Simulation summary

TiSi2 (titanium disilicide) in No. 70, bound C–vacancy pair, with the vacancy on the Ti site,, carbon with 4 Si in its first coordination shell
functional: r²SCAN
remark: not checked against measurements
vacancy trapping energy of interstitial carbon neglecting zero-point energy (positive when trapping is favorable): 0.62 eV
Eb of interstitial C to the vacancy (with ZPE, Eb > 0 for attraction): 0.61 eV